{"compound": "In2Ga2AlSb5", "space_group": "I-4m2, tetragonal", "system": "Zn atom occupying a Ga lattice site (Zn_Ga), 1/6 substitution", "method": "DFT-PBEsol", "ΔE_sub [eV]": 0.42}
{"compound": "Ga2AlPSb2", "space_group": "P1, triclinic", "system": "Sn atom occupying a P lattice site (Sn_P) (next to 3 Al and 1 Ga), 1/6 substitution", "method": "PET-OMat-S (machine-learned potential)", "ΔE_sub [eV]": 1.23}